First-principles data

At the DSH level, cubic AlLaO₃ (remark: doubtful: the result may have an error that comes from the set-up or the analysis) shows a threshold energy for strong absorption (10 per micrometer) of 6.904 eV, a n(193 nm) of 2.415 and a k (193 nm) of 0.002. In the lab, AlLaO3 (R-3c) shows a refractive index of 2 (single crystal, at 611 nm).
According to GW (G₀W₀@HSE06), Al₂SeSBrCl (space group Pm) (superlattice period 1 + 1) has a threshold energy for strong absorption (10 per micrometer) of 6.477 eV, a reflectivity at 589 nm of 10.27 %, a n(589 nm) of 1.943, a k (589 nm) of 0.000, a n(193 nm) of 2.618 and a k (193 nm) of 0.131.
At the HSE06 level, ordered Sn₀.₅Ge₀.₅Se₂ (space group I-4) (superlattice period 3 + 3) shows a threshold energy for strong absorption (10 per micrometer) of 2.820 eV, a reflectivity at 589 nm of 23.13 %, a n(589 nm) of 2.853, a k (589 nm) of 0.000, a n(193 nm) of 1.818 and a k (193 nm) of 1.807.
According to N12-SX, AuCuRb₂C₄ (space group P4/mmm) (superlattice period 2 + 2) has a threshold energy for strong absorption (10 per micrometer) of 3.111 eV, a reflectivity at 589 nm of 11.86 %, a n(589 nm) of 2.051, a k (589 nm) of 0.000, a n(193 nm) of 1.269 and a k (193 nm) of 0.560.
According to GAM, ordered Sc₀.₅In₀.₂₅Al₀.₂₅N (space group Pm) has a threshold energy for strong absorption (10 per micrometer) of 3.296 eV, a reflectivity at 589 nm of 22.74 %, a n(589 nm) of 2.823, a k (589 nm) of 0.011, a n(193 nm) of 1.828 and a k (193 nm) of 1.907.